When the band of the Si-H stretch of SiH bonded to three Si (4 modes per cell) on Si(100)-(2×1), with one OH and one H on each dimer, and every OH on the same side of the row (1.2 nm² cell) is calculated with r2SCAN+rVV10, the mean length of the bonds involved in the stretch is 1.494 Å and the k∥ (Cartesian, interatomic, along the bond) is 15.9 eV/Å².